Computed values

- Ba₂SnTe₃ (space group C2/c): r²SCAN+rVV10 formation energy -1.45 eV per atom
- Rb₂MgZn₃F₁₂ (space group R-3m): HSE theoretical gap of one spin 8.01 eV
- CaAg₂F₄ (space group Cmmm): r²SCAN energy above hull 128 meV/atom, cohesive energy 3.97 eV/atom, density 4.60 g/cm³
- K2TlSbCl6 (space group R3): r²SCAN+rVV10 electron mass (in the ab plane) 1.7 m_e, electron mass (along c) 1.2 m_e
- NbPtAuZn (space group P4mm): r²SCAN theoretical band gap with spin-orbit coupling 0.00 eV
- SrS₂ (space group C2/c): r²SCAN+rVV10 elastic constant (C44) 33.4 GPa, elastic constant (C55) 15.8 GPa, elastic constant (C66) 21.8 GPa, elastic constant (C15) 0.0 GPa, elastic constant (C25) 5.7 GPa, elastic constant (C35) 2.1 GPa
- Mg3Pd4Ag (space group R-3m): r²SCAN resistivity times mean free path along worst axis 11.3 ×10⁻¹⁶ Ω m²
- Mg3NiAg2 (space group P4/mmm): r²SCAN nearest neighbours (Mg–Ni) 2.66 Å, nearest neighbours (Mg–Ag) 2.84 Å
- CuNiSnS₄ (space group Imma): r²SCAN resistivity times mean free path along worst axis 62.4 ×10⁻¹⁶ Ω m², spin polarisation of current 100 %
- Y₅Co (space group C2/m): r²SCAN net magnetic moment 0.00 μB per atom
- RbTmSnCl₆ (space group P312): r²SCAN+rVV10 (remark: 4f levels left out) energy above hull 46 meV/atom, density 3.29 g/cm³, formation energy with spin-orbit coupling -2.110 eV/atom
- Li₆CuF₈ (space group I4/mmm): r²SCAN+U formation energy -2.88 eV per atom
- Au₂Zn₃ (space group P-3m1): r²SCAN nearest neighbours (Au–Zn) 2.55 Å
- MnRh2Al3 (space group P4/mmm): r²SCAN mean Bader basin volume (Mn) 16.3 Å³, mean Bader basin volume (Rh) 21.8 Å³, mean Bader basin volume (Al) 6.8 Å³
- PuPd₂Si₂ (space group I4/mmm): r²SCAN resistivity times mean free path along worst axis 15.5 ×10⁻¹⁶ Ω m²
- Y2W2O9 (space group P-1): r²SCAN theoretical least direct gap 3.45 eV, theoretical band gap with spin-orbit coupling 3.42 eV
- Pd5Pt2Au2 (space group P-1): r²SCAN states at the Fermi level per eV per atom of its element (Pd 4d) 1.32, states at the Fermi level per eV per atom of its element (Pt 5d) 1.59, states at the Fermi level per eV per atom of its element (Au 5d) 0.34
- Li₃AmO₄ (space group I4/mmm): r²SCAN electrons per atom (filled shells, Am 6d) 1.6, band centre from the valence band top (filled shells, Am 6d) -3.83 eV, electrons per atom (filled shells, Am 5f) 5.9, band centre from the valence band top (filled shells, Am 5f) -1.39 eV, electrons per atom (filled shells, O 2p) 4.8, band centre from the valence band top (filled shells, O 2p) -2.76 eV
- CdRhTeO₆ (space group P-31c): HSE sizes of the largest moments within atomic spheres (Rh) 0.54 μB, sizes of the largest moments within atomic spheres (O) 0.13 μB
- FeNiPt₆ (space group P4/mmm): r²SCAN reflectance (450 nm) 70 %, reflectance (550 nm) 71 %, reflectance (633 nm) 69 %, reflectance (650 nm) 69 %
- SrHfVO₅ (space group C2/c): r²SCAN+U other spins edge below the valence band top 2.28 eV, other spins edge above the conduction band bottom 0.76 eV
- Rb₄CeTb₃S₈ (space group R-3m): r²SCAN+rVV10 volume 27.8 Å³ per atom
- Ru₅IrGa₆ (space group Immm): r²SCAN interband ε2 (3 eV) 11, interband ε2 (5 eV) 6.0
- C₁₈H₁₆Br₂N₄ (space group P2₁/c): r²SCAN+rVV10 mean Bader charge (C) 0.13 e, mean Bader charge (H) 0.07 e, mean Bader charge (N) -0.81 e, mean Bader charge (Br) -0.09 e